orthorhombic Ba7Ca8ZnO16 (space group Pmn2_1)
functional: r²SCAN0
total magnetic moment per atom: 0.0 μ_B/atom

triclinic CuWO4
functional: r²SCAN+U+rVV10
total magnetic moment per atom: 0.0 μ_B/atom

monoclinic Na2ZnGeO4 (space group Pc)
functional: HSE
total magnetic moment per atom: 0.0 μ_B/atom

rhombohedral ordered Sr1.5Ca1.5ScIrO6 (space group R32)
functional: r²SCAN
total magnetic moment per atom: 0.0 μ_B/atom

NaAgScInO4 (space group P21/m)
functional: r²SCAN
total magnetic moment per atom: 0.0 μ_B/atom

YNiGa (space group Pnma)
functional: r²SCAN
total magnetic moment per atom: 0.0 μ_B/atom

trigonal K2NaCu32Ag6 (space group P-3m1)
functional: r²SCAN
total magnetic moment per atom: 0.0 μ_B/atom

RaBaPt (space group F-43m)
functional: r²SCAN+rVV10
total magnetic moment per atom: 0.0 μ_B/atom

cubic MoNi20Zn2B6 (space group Fm-3m)
functional: r²SCAN
total magnetic moment per atom: 0.0 μ_B/atom

tetragonal FeZr4Ru3Te4 (space group I-42m)
functional: r²SCAN+rVV10
total magnetic moment per atom: 0.0 μ_B/atom

cubic RbAu (space group Pm-3m)
functional: r²SCAN+rVV10
total magnetic moment per atom: 0.0 μ_B/atom

orthorhombic Ce7Y2Pt2Pa2O24 (space group Imm2)
functional: r²SCAN
total magnetic moment per atom: 0.0 μ_B/atom